Calculated properties

A Ga atom (bonded to 5 O; 3.29 Å from the defect) at interstitial H (charge -1; as H on metal; nearest metals In at 1.9 Å, In at 1.9 Å, Ga at 3.2 Å, Ga at 3.3 Å and Ga at 3.3 Å) in amorphous In-Ga-Zn oxide (In:Ga:Zn = 3:1:1) was studied in r²SCAN (remark: such values missed their lab check; a learned potential made the glass; usually not the lowest form at this charge), where its ⁷¹Ga C_Q equals -20.0 MHz and its quadrupole asymmetry parameter η equals 0.44. The Ga vacancy sitting at the As core of the perfect 60° dislocation in GaAs (gallium(III) arsenide) in F4̄3m (Burgers vector 1/2⟨110⟩, line along ⟨110⟩, glide plane (111), core structure: glide set, with a 5/7 ring and a single period, one defect per 16.0 Å of line) was studied in r²SCAN (remark: not checked against measurements; includes the potential of a charged line, which depends on the cell), where its ε(+1/-1) − E_VBM,bulk at the core equals 0.47 eV. Ta in place of one Ti atom 1.3 Å below the Si-terminated C49-TiSi2(021) surface (axes a < c < b) was studied in BEEF-vdW on rescaled rev-vdW-DF2 geometries (remark: the same calculation in rev-vdW-DF2 missed its lab check on pure metals; the real surface would probably be partly covered by its own adatoms), where its substitutional energy of Ta at the Ti site (μ_Ta and μ_Ti from the pure solids) equals 0.46 eV and its segregation energy ΔE_seg referenced to a like site 4.5 Å beneath the surface (negative values favour this site) equals -0.09 eV. Within PBEsol ΔSCF on r²SCAN+rVV10 geometries, a Si atom (bonded to 4 F, and to O of the surface) of intact adsorbed SiF4 on bare monoclinic-phase HfO₂ (001) substrate (adsorbate coverage of 0.95 per nm²) (remark: its lab check passed, but had no case like this; the surface is metastable, as it has a lower form; at best metastable, as a reacted form is lower; a bond of the surface opens) is found to have a Si 2p3/2 binding energy (referenced to the vacuum level of the adsorbate-free surface, calibrated to one measured line) of 109.80 eV. Within LAK with a full core hole on r²SCAN geometries, an O atom (of a hydroxyl; neighbours Zn at 2.10 Å (which has 5 O), In at 2.16 Å (6 O), In at 2.23 Å (5 O); H at 0.977 Å; 0.98 Å from the defect) at interstitial H (charge +1; as a hydroxyl; nearest metals Zn at 2.4 Å, Zn at 2.5 Å, Zn at 2.5 Å, In at 2.6 Å and In at 2.7 Å) in amorphous oxide with a metal composition of In:Ga:Zn = 5:1:3 (broadening width 1 eV, energies corrected to reproduce the experimental peak in ZnO) (remark: not checked against measurements; a learned potential made the glass; the structure isn't a minimum in HSE06; includes a lasting rearrangement of the glass) is found to have an O K-edge absorption cross section at the 1st of 3 peaks of 1.42 Mb, an O K-edge XAS peak cross-section (peak 2 of 3) of 0.85 Mb and an O K-edge XAS peak height (absolute cross section, 3rd of 3 peaks) of 0.71 Mb. Sn incorporated on the Zr sublattice (SnZr) in ZrSi₂ (zirconium disilicide) in Cmcm (chemical potentials bounded by the elemental phases or spontaneous vacancy formation, competing compounds not considered) was studied in optB86b-vdW on r²SCAN geometries (remark: not checked against measurements), where its solution energy of Sn under Zr-rich conditions, relative to bulk Sn equals 4.94 eV and its solution energy of Sn under Si-rich conditions, relative to bulk Sn equals 2.93 eV. Si₃H₈(ad) → SiH₃SiH₂SiH₂(ad) + H(ad) on Ni/Si-terminated NiSi(111) precovered with CO at 8.6 × 10¹⁴ cm⁻² (lateral cell area: 1.16 nm²) was studied in rev-vdW-DF2 (remark: this method missed its lab check on clean surfaces' barriers; the surface itself rearranges; the layer rearranges into a higher form than its reference, and a lower one may exist; the saddle is mainly another motion than the bond's breaking; it binds differently on the clean surface), where its transition-state destabilization relative to the clean surface, both energies referenced to the gas (positive = less stable) equals 1.25 eV. An In atom (bonded to 6 O at 2.08 to 2.26 Å) in amorphous indium zinc oxide with an atomic In:Zn ratio of 5:1 (quenched structure 7, no defects) was studied in HSE06 on r²SCAN geometries (remark: such values missed their lab check, which had only other elements; a learned potential made the glass), where its ¹¹⁵In nuclear quadrupole coupling constant (C_Q) equals -168 MHz.